Computed values

According to DFT-r2SCAN, a Zn atom (bonded to 4 O; 2.63 Å from the defect) at an O vacancy holding two H (charge +2; as one H on metal and a hydroxyl; the missing O was bonded to 1 In, 1 Ga and 1 Zn; nearest metals Ga at 1.8 Å, In at 2.4 Å, Zn at 2.5 Å, Zn at 3.0 Å and Ga at 3.6 Å) in amorphous InGaZnO4 (remark: not checked against measurements; a learned potential made the glass; without the cell's charged background, about 0.2 eV higher per unit of positive charge; with the core hole its sign may differ) has an initial-state Zn 1s core-level shift (CLS) from the mean Zn binding energy in the defect-free film of 0.13 eV and a Zn 1s BE shift (initial state only, same atom, defective minus pristine) of 0.12 eV.